DFT (r2SCAN) predicts that Te replacing As (6-fold site) in WAs$_2$ (tungsten diarsenide) [C2/m] (1 in 24) has a DOS within ~0.4 eV of E$_F$ of 0.399 states/eV per atom.
DFT-LDA gives the (100) surface of BaRhGe3 [I4mm] (9.0 Å film) (remark: doubtful: it includes the strain energy of another functional's geometry) a specific surface energy of 1.08 J/m^2.
hybrid DFT (HSE06) gives BaIn$_3$Bi [I4mm] a DOS within ~0.2 eV of E$_F$ of 0.343 states/eV per atom.
RS-DDH predicts that GaAlNSb [Cc] has a calculated widest DOS gap near the Fermi level E$_F$ of 0.860 eV and a calculated energy gap between occupied and unoccupied states of 0.860 eV.
optB88-vdW gives Co substituting for Ni in Pt2Ni2GeSi [P4mm] (1 in 8) (remark: doubtful: it includes the strain energy of another functional's geometry) a substitution energy E$_{sub}$ of 0.15 eV.
DFT (PBEsol) gives Na replacing Co in PtCoO$_2$ [R$\bar{3}$m] (1 in 7) a substitution energy E$_{sub}$ of 0.66 eV.
DFT (r2SCAN) predicts that Hf$_2$Zr$_3$C$_5$ [C2/m] has a min. internuclear distance of 2.324 angstrom.
r2SCAN+SOC gives the (100) surface of Cu3In [I4/mmm] (9.5 Å film) a work function Φ of 4.39 eV.
N12 predicts that SnZn$_2$HgS$_4$ [P$\bar{4}$2m] (remark: doubtful: the cell and its end members may not have kept one structure) has a mixing energy relative to SnHg$_3$S$_4$ and SnZn$_3$S$_4$ in the P$\bar{4}$3m structure of -4.374 meV atom⁻¹.
AM05 gives a neutral Cs antisite on the K site in Cs$_3$KCl$_4$ [Cmmm] (32-atom cell, from the pure elements) (remark: doubtful: it includes the strain energy of another functional's geometry) a defect formation enthalpy ΔH$_f$ of -0.11 eV.
hybrid DFT (HSE06) predicts that Cl substituting for Se in LiH2SeI [Pmma] (1 in 8) (remark: doubtful: it includes the strain energy of another functional's geometry) has a substitution energy E$_{sub}$ of 2.12 eV.
DFT (PBEsol) predicts that Hf2Ti3CN4 [I4mm] has a V/N of 10.4 Å³/atom.
DFT-LDA gives an YNiAl$_3$(0 1 0) slab [Pnma] (4.0 Å film) (remark: doubtful: it includes the strain energy of another functional's geometry) a specific surface energy of 1.74 J/m^2.
hybrid DFT (HSE06) gives a CaNiIn$_2$(0 0 1) slab [Cmcm] (15.0 Å film) a DOS within ~0.2 eV of E$_F$ of 0.505 states/eV per atom.
MACE-MPA-0 (machine-learned potential) predicts that a neutral Cu-site vacancy in TiAgCu$_4$ [F$\bar{4}$3m] (24-atom cell, from the pure elements) has a defect formation enthalpy ΔH$_f$ of 0.92 eV.
DFT-LDA gives a neutral N vacancy in Y2NCl3 [Pbcn] (24-atom cell) a calculated widest DOS gap near the Fermi level E$_F$ of 1.797 eV and a calculated energy gap between occupied and unoccupied states of 0.000 eV.